Crystal & System & Functional & Remark & Result \\
\hline
gas-phase reaction IrCl3 + NH3 → IrCl2(NH2) + HCl & - & CCSD(T)//PBE0-D3(BJ) & not checked against measurements; the program warned about an electronic state & reaction enthalpy change, ΔH$_{rxn}$ (298 K) -38.9 kJ/mol \\
oxidative addition CuCl(g) + SiH$_{4}$(g) → CuH(SiH$_{3}$)Cl(g) & - & PBE0-D3(BJ)//ωB97X-D3(BJ) & the same calculation in ωB97M-V missed its lab check on transition metals' reaction enthalpies; a species has a lower, rearranged form; a species is a high-lying triplet, not what would really form & enthalpy change from reactants to products at 298 K 173.9 kJ/mol \\
the gas-phase reaction HfCp2Cl2 + SiH3OSiOSiH3 → Hf(SiCl(OSiH3)2)Cp2Cl & second reactant: a molecular model of a twofold Si, which is a silylene; surface modeled: silica & r2SCAN-D4//ωB97X-D3(BJ) & not checked against measurements & enthalpy change from reactants to products at 298 K -117.6 kJ/mol \\
gas-phase reaction Ir(MeCp)(chd) + HF → IrF(chd) + MeCpH & chd: 1,3-cyclohexadiene & PBE0-D3(BJ) & not checked against measurements & reaction enthalpy change, ΔH$_{rxn}$ (298 K) 181.3 kJ/mol; entropy change of the reaction at 298 K and 1 bar 56 J/(mol K) \\
the gas-phase reaction Nb(NEt2)5 → NbH(NEt2)4 + EtN=CHMe & - & PBE0-D3(BJ) & not checked against measurements & reaction enthalpy change, ΔH$_{rxn}$ (298 K) 111.8 kJ/mol; entropy change of the reaction at 298 K and 1 bar 232 J/(mol K) \\
gas-phase reaction AlH2(Me-amd) → AlH2 + Me-amd & Me-amd: N,N'-dimethylacetamidinate & CCSD(T)//PBE0-D3(BJ) & not checked against measurements; the program warned about an electronic state & molar enthalpy of reaction at 298 K 519.7 kJ/mol \\
gas-phase proton-transfer reaction BCl$_{3}$ + H$_{2}$O$_{2}$ → BCl$_{2}$OOH + HCl & - & PW6B95-D3(BJ)//ωB97X-D3(BJ) & - & enthalpy change from reactants to products at 298 K -48.2 kJ/mol \\
gas-phase reaction GeH3(tBu) → GeH2 + isobutane & - & ωB97M-V//PBE0-D3(BJ) & not checked against measurements & reaction enthalpy change, ΔH$_{rxn}$ (298 K) 124.2 kJ/mol; Gibbs free energy of reaction at 298 K and 1 bar 77 kJ/mol; Gibbs free energy of reaction at 500 K and 1 bar 45 kJ/mol; Gibbs free energy of reaction at 700 K and 1 bar 14 kJ/mol \\
the gas-phase ligand exchange WOCl4 + AlH(CH3)2 → WH(O)Cl3 + Al(CH3)2Cl & - & r2SCAN-D4//ωB97X-D3(BJ) & not checked against measurements & enthalpy change from reactants to products at 298 K -89.0 kJ/mol \\
gas-phase reaction YH3 + H2O → YH2(OH) + H2 & - & PBE0-D3(BJ) & not checked against measurements & reaction enthalpy change, ΔH$_{rxn}$ (298 K) -182.3 kJ/mol; entropy change of the reaction at 298 K and 1 bar -12 J/(mol K) \\
gas-phase reaction Nb(OiPr)5 + NH3 → Nb(NH2)(OiPr)4 + iPrOH & - & ωB97M-V//PBE0-D3(BJ) & not checked against measurements & reaction enthalpy change, ΔH$_{rxn}$ (298 K) 51.2 kJ/mol; Gibbs free energy of reaction at 298 K and 1 bar 42 kJ/mol; Gibbs free energy of reaction at 500 K and 1 bar 33 kJ/mol; Gibbs free energy of reaction at 700 K and 1 bar 24 kJ/mol \\
gas-phase reaction LiEt → LiH + C2H4 & - & r2SCAN-D4//PBE0-D3(BJ) & not checked against measurements & reaction enthalpy change, ΔH$_{rxn}$ (298 K) 86.4 kJ/mol \\